Simulation summary

When TaNS (space group P4/nmm, No. 129) is calculated with PET-OMat-S (machine-learned potential), the bulk modulus is 201 GPa.
When a neutral Al interstitial in InGaAlP3 (space group P3m1) (24-atom cell) is calculated with PBEsol (remark: doubtful), the total spin moment per cell is 0.125 μ_B and the largest local spin magnetic moment μ_spin is 0.010 μ_B.
We ran r²SCAN on a 2D sheet of Sb₄Se₃Te₃ (space group Cm, No. 8) (1-layer-thick film) (remark: doubtful) and found that its valence band maximum below the vacuum level is 5.27 eV.
We ran PBE+D3(BJ) on NbSe₂ (niobium(IV) selenide) (space group P6₃/mmc, No. 194) and found that its density of states N(E) averaged over approximately EF ± 0.2 eV is 0.855 states/eV per atom.
When the (100) surface of NbGa3 (space group I4/mmm) (7.7 Å film) is calculated with PBE, the density of states N(E) averaged over approximately EF ± 0.2 eV is 0.568 states/eV per atom.
We ran PBEsol on the (11-20) surface of YScAlN₃ (space group P3m1, No. 156) (thickness t = 4.8 Å) and found that its conduction band minimum below the vacuum level is 2.86 eV.
We ran PET-OMat-S (machine-learned potential) on TiNbN₂ (space group I4₁/amd, No. 141) and found that its formation enthalpy is -1.35 eV atom⁻¹.
We ran r2SCAN+D4 on the (100) surface of SrCu2O3 (space group Pmmn) (4.0 Å film) and found that its specific surface energy is 1.16 J/m^2.